{"compound": "Y/F co-substituted tetragonal Hf0.5Zr0.5O2 of space group P42/nmc, with Y on 3.12% of cation sites and F on 1.56% of anion sites", "system": "zero stress, one Zr16Hf15YO63F special quasirandom structure (SQS)", "method": "r2SCAN+rVV10", "remark": "not checked against measurements", "B_VRH [GPa]": 194, "Hill-averaged shear modulus [GPa]": 72}
{"compound": "Hf0.5Zr0.5O2:(Si,Ce) in the polar Pca2₁ phase, on 3.12% and 3.12% of cation sites respectively", "system": "zero stress, one Hf15Zr15SiCeO64 special quasirandom structure (SQS)", "method": "r2SCAN+rVV10", "remark": "not checked against measurements", "B_VRH [GPa]": 214, "Hill-averaged shear modulus [GPa]": 108}
{"compound": "thulium-doped ZrO2, monoclinic P21/c polymorph, 6.25% cation-site substitution, 1.56% of O sites vacant as compensation", "system": "zero stress, one Zr30Tm2O63 special quasirandom structure (SQS)", "method": "r2SCAN+rVV10", "remark": "not checked against measurements", "B_VRH [GPa]": 171, "Hill-averaged shear modulus [GPa]": 90}
{"compound": "barium-doped Hf0.75Zr0.25O2, monoclinic P21/c polymorph, 6.25% cation-site substitution, 3.12% of O sites vacant as compensation", "system": "zero stress, one Hf23Zr7Ba2O62 special quasirandom structure (SQS)", "method": "r2SCAN+rVV10", "remark": "not checked against measurements", "B_VRH [GPa]": 161, "Hill-averaged shear modulus [GPa]": 93}